Crystal	System	Method	Remark	Lowest-formation-energy charge state across the whole amorphous InGaZnO4 band gap [e]
V_O + NH near the interface of a-SiO2 on a-InGaZnO4 (model no. 2)	z = 5.7 Å into amorphous SiO2, with z = 0 at interface 1	DFT (r2SCAN)	one site in one model; shallow levels aren't counted	0.00
W on Ga's site with added F near the interface of amorphous Al2O3 on amorphous InGaZnO4	6.7 Å into the amorphous InGaZnO4 from interface 1	DFT (r2SCAN)	one site in one model; shallow levels aren't counted; includes a wider rearrangement of the stack	2
Hf on Ga's site with added H near the interface of amorphous HfO2 on amorphous InGaZnO4	2.9 Å into the amorphous InGaZnO4 from interface 1	DFT (r2SCAN)	one site in one model; shallow levels aren't counted	2